DFT-PBEsol run on KCuAl2Se4 (I-4) (remark: doubtful) finished: εs = 10.3